First-principles data

[GGA-PBEsol] carbon at the Σ11 (113)[11̄0] symmetric tilt boundary of body-centered cubic Mo, 1 solute atom per 0.99 nm² (remark: the same calculation in r2SCAN missed its lab check): segregation energy from an interstitial site in bulk Mo (negative if bound) (most stable site) = -3.05 eV